compound; system; theory; remark; result
an O vacancy with added N near the interface of amorphous Al2O3 on amorphous InGaZnO4; 1.6 Å into the amorphous InGaZnO4 from interface 2; HSE06 hybrid DFT; "one site in one model; a metastable level; this method missed its lab check"; "trap energy ET − EV for the +1/0 transition, with respect to the a-InGaZnO₄ valence band 1.60 eV; trap energy ET − EV for the 0/-1 transition, with respect to the a-InGaZnO₄ valence band 1.61 eV"
O vacancy with added 2 H near the interface of amorphous SiO₂ on amorphous InGaZnO₄ (model 2); 0.5 Å into the amorphous InGaZnO4 from interface 2; HISS; "one site in one model; the glass itself may hold the carrier; the passivant doesn't stay bonded at the defect; a nearby site is lower; a lower state of another sort isn't counted; includes a wider rearrangement of the stack; an unsure charge correction; the same calculation in HSE06 missed its lab check"; trap energy ET − EV for the +4/+2 transition, with respect to the a-InGaZnO₄ valence band 3.04 eV